Computed values

1. V3MnO8 (C2, #5), v_V^{0} center (site 2 of 2), 24-atom cell: HISS (remark: not the ground state) net magnetic moment of the simulation cell (spin only) 7 μ_B, maximum local spin moment 2.644 μ_B
2. wolframite InTaO4 (P2/c), Ir substituting for Ta, 1 in 4: r²SCAN net magnetic moment of the simulation cell (spin only) 2 μ_B
3. NaCaYF6 (P3, #143), F_i^{0} center, 27-atom cell: GGA-PBEsol net magnetic moment of the simulation cell (spin only) 1 μ_B, maximum local spin moment 0.586 μ_B
4. Li2ScMnSe4 (P2/m, #10), Bi_Se center (next to 3 Li, 2 Mn and 1 Sc), 1 in 16: HISS net magnetic moment of the simulation cell (spin only) 15 μ_B, maximum local spin moment 4.498 μ_B
5. VSn4S3Se7 (P3m1, #156), Bi_Sn center (site 2 of 4), 1 in 12: HSE06+D3(BJ) (remark: doubtful: the cells may differ in a second way, such as a distortion that only some of them made, so their differences needn't come from the stated change) net magnetic moment of the simulation cell (spin only) 4.116 μ_B
6. beta-cristobalite SiO2 (I-42d, #122), Fe_Si center, 1 in 8: GGA-PBEsol net magnetic moment of the simulation cell (spin only) 4 μ_B, maximum local spin moment 2.871 μ_B
7. BaAg2CuF8 (I-4, #82), V_Ag^{0} center (4-fold site), 24-atom cell: r²SCAN net magnetic moment of the simulation cell (spin only) 1 μ_B, maximum local spin moment 0.426 μ_B
8. ordered Ga0.5Al0.5Se0.875S0.125 (P3m1, #156), Se_Ga^{0} center (site 3 of 4), 48-atom cell: r²SCAN+D3(BJ) net magnetic moment of the simulation cell (spin only) 0.988 μ_B, maximum local spin moment 0.201 μ_B
9. SrCu2O2 (I4_1/amd, #141), N_O center, 12.5% N: r²SCAN net magnetic moment of the simulation cell (spin only) 1 μ_B, maximum local spin moment 0.327 μ_B
10. monoclinic Ba2TiO4, Br_O center (site 1 of 4), 1 in 16: r²SCAN net magnetic moment of the simulation cell (spin only) 1 μ_B, maximum local spin moment 0.410 μ_B
11. Cs2LiMnH6 (P-3, #147), He_i^{0} center, 30-atom cell: GGA-PBEsol net magnetic moment of the simulation cell (spin only) 6 μ_B, maximum local spin moment 2.048 μ_B
12. KRhO2 (R-3m), N substituting for O, 7.14% N: LAK net magnetic moment of the simulation cell (spin only) 1 μ_B, maximum local spin moment 0.309 μ_B
13. chalcopyrite CuGaTe2, Ru_Ga center, 1 in 10: DSH net magnetic moment of the simulation cell (spin only) 1 μ_B, maximum local spin moment 1.124 μ_B
14. InHS (P-1), Sb substituting for S, 1 in 8: r²SCAN+D3(BJ) net magnetic moment of the simulation cell (spin only) 1 μ_B, maximum local spin moment 0.235 μ_B
15. BaCaRu2O8 (R-3), neutral H interstitial, 36-atom cell: GGA-PBEsol (remark: doubtful) net magnetic moment of the simulation cell (spin only) 7 μ_B, maximum local spin moment 0.850 μ_B
16. AlB2N3 (P6_3mc, #186), Si_Al center, 12.5% Si: GGA-PBEsol net magnetic moment of the simulation cell (spin only) 1 μ_B, maximum local spin moment 0.042 μ_B